LiRu3Si2 (I4/mmm) | PBEsol, harmonic | lowest zone-centre optic phonon wavenumber calculated with PBEsol (negative when imaginary): 117 cm⁻¹ | GGA-PBEsol frequency of the top Gamma-point phonon excluding the LO shift: 514 cm⁻¹ | lowest phonon frequency at cell-doubling q-points (PBEsol, negative if imaginary): 66 cm⁻¹ | GGA-PBEsol frequency of the leading phonon instability (negative, 0 if absent): 0 cm⁻¹ | maximum phonon frequency (PBEsol): 515 cm⁻¹ | mean vibrational frequency calculated with the PBEsol functional: 271 cm⁻¹
AlCo2Na3O6 (C2/m) | PBEsol, harmonic | lowest zone-centre optic phonon wavenumber calculated with PBEsol (negative when imaginary): 196 cm⁻¹ | GGA-PBEsol frequency of the top Gamma-point phonon excluding the LO shift: 597 cm⁻¹ | lowest phonon frequency at cell-doubling q-points (PBEsol, negative if imaginary): 96 cm⁻¹ | GGA-PBEsol frequency of the leading phonon instability (negative, 0 if absent): 0 cm⁻¹ | maximum phonon frequency (PBEsol): 652 cm⁻¹ | mean vibrational frequency calculated with the PBEsol functional: 390 cm⁻¹
CsInO6Pb2 (C2/m) | PBEsol, harmonic | lowest zone-centre optic phonon wavenumber calculated with PBEsol (negative when imaginary): 29 cm⁻¹ | GGA-PBEsol frequency of the top Gamma-point phonon excluding the LO shift: 475 cm⁻¹ | lowest phonon frequency at cell-doubling q-points (PBEsol, negative if imaginary): 14 cm⁻¹ | GGA-PBEsol frequency of the leading phonon instability (negative, 0 if absent): 0 cm⁻¹ | maximum phonon frequency (PBEsol): 499 cm⁻¹ | mean vibrational frequency calculated with the PBEsol functional: 275 cm⁻¹
AgClCs2Te (P-6m2), element: Ag | PBEsol, harmonic | lowest zone-centre optic phonon wavenumber calculated with PBEsol (negative when imaginary): 42 cm⁻¹ | GGA-PBEsol frequency of the top Gamma-point phonon excluding the LO shift: 140 cm⁻¹ | lowest phonon frequency at cell-doubling q-points (PBEsol, negative if imaginary): 21 cm⁻¹ | GGA-PBEsol frequency of the leading phonon instability (negative, 0 if absent): 0 cm⁻¹ | maximum phonon frequency (PBEsol): 154 cm⁻¹ | mean vibrational frequency calculated with the PBEsol functional: 76 cm⁻¹
RbK3S2 (P-4m2), element: K | PBEsol, harmonic | lowest zone-centre optic phonon wavenumber calculated with PBEsol (negative when imaginary): 65 cm⁻¹ | GGA-PBEsol frequency of the top Gamma-point phonon excluding the LO shift: 184 cm⁻¹ | lowest phonon frequency at cell-doubling q-points (PBEsol, negative if imaginary): 37 cm⁻¹ | GGA-PBEsol frequency of the leading phonon instability (negative, 0 if absent): 0 cm⁻¹ | maximum phonon frequency (PBEsol): 223 cm⁻¹ | mean vibrational frequency calculated with the PBEsol functional: 117 cm⁻¹
Li3Mo2N4 (R-3m) | PBEsol, harmonic | lowest zone-centre optic phonon wavenumber calculated with PBEsol (negative when imaginary): 79 cm⁻¹ | GGA-PBEsol frequency of the top Gamma-point phonon excluding the LO shift: 752 cm⁻¹ | lowest phonon frequency at cell-doubling q-points (PBEsol, negative if imaginary): 41 cm⁻¹ | GGA-PBEsol frequency of the leading phonon instability (negative, 0 if absent): 0 cm⁻¹ | maximum phonon frequency (PBEsol): 752 cm⁻¹ | mean vibrational frequency calculated with the PBEsol functional: 452 cm⁻¹
sodium zinc antimonide (P6_3/mmc), element: Na | PBEsol, harmonic | lowest zone-centre optic phonon wavenumber calculated with PBEsol (negative when imaginary): -19 cm⁻¹ | GGA-PBEsol frequency of the top Gamma-point phonon excluding the LO shift: 221 cm⁻¹ | lowest phonon frequency at cell-doubling q-points (PBEsol, negative if imaginary): 27 cm⁻¹ | GGA-PBEsol frequency of the leading phonon instability (negative, 0 if absent): -19 cm⁻¹ | maximum phonon frequency (PBEsol): 235 cm⁻¹
Cs2F5Mn (P4/mmm) | PBEsol, harmonic | lowest zone-centre optic phonon wavenumber calculated with PBEsol (negative when imaginary): 50 cm⁻¹ | GGA-PBEsol frequency of the top Gamma-point phonon excluding the LO shift: 547 cm⁻¹ | lowest phonon frequency at cell-doubling q-points (PBEsol, negative if imaginary): 15 cm⁻¹ | GGA-PBEsol frequency of the leading phonon instability (negative, 0 if absent): 0 cm⁻¹ | maximum phonon frequency (PBEsol): 592 cm⁻¹ | mean vibrational frequency calculated with the PBEsol functional: 208 cm⁻¹
chromous orthosilicate (Fddd), element: Si | PBEsol, harmonic | lowest zone-centre optic phonon wavenumber calculated with PBEsol (negative when imaginary): 70 cm⁻¹ | GGA-PBEsol frequency of the top Gamma-point phonon excluding the LO shift: 936 cm⁻¹ | lowest phonon frequency at cell-doubling q-points (PBEsol, negative if imaginary): 99 cm⁻¹ | GGA-PBEsol frequency of the leading phonon instability (negative, 0 if absent): 0 cm⁻¹ | maximum phonon frequency (PBEsol): 1007 cm⁻¹ | mean vibrational frequency calculated with the PBEsol functional: 437 cm⁻¹
AlVO4 (I-4) | PBEsol, harmonic | lowest zone-centre optic phonon wavenumber calculated with PBEsol (negative when imaginary): 26 cm⁻¹ | GGA-PBEsol frequency of the top Gamma-point phonon excluding the LO shift: 1033 cm⁻¹ | lowest phonon frequency at cell-doubling q-points (PBEsol, negative if imaginary): 12 cm⁻¹ | GGA-PBEsol frequency of the leading phonon instability (negative, 0 if absent): 0 cm⁻¹ | maximum phonon frequency (PBEsol): 1066 cm⁻¹ | mean vibrational frequency calculated with the PBEsol functional: 436 cm⁻¹
S2TeTm2 (Immm) | PBEsol, harmonic | lowest zone-centre optic phonon wavenumber calculated with PBEsol (negative when imaginary): 34 cm⁻¹ | GGA-PBEsol frequency of the top Gamma-point phonon excluding the LO shift: 313 cm⁻¹ | lowest phonon frequency at cell-doubling q-points (PBEsol, negative if imaginary): 13 cm⁻¹ | GGA-PBEsol frequency of the leading phonon instability (negative, 0 if absent): 0 cm⁻¹ | maximum phonon frequency (PBEsol): 342 cm⁻¹ | mean vibrational frequency calculated with the PBEsol functional: 155 cm⁻¹
InO6Sr2Ta (I4/m) | PBEsol, harmonic | lowest zone-centre optic phonon wavenumber calculated with PBEsol (negative when imaginary): -81 cm⁻¹ | GGA-PBEsol frequency of the top Gamma-point phonon excluding the LO shift: 813 cm⁻¹ | lowest phonon frequency at cell-doubling q-points (PBEsol, negative if imaginary): -61 cm⁻¹ | GGA-PBEsol frequency of the leading phonon instability (negative, 0 if absent): -81 cm⁻¹ | maximum phonon frequency (PBEsol): 814 cm⁻¹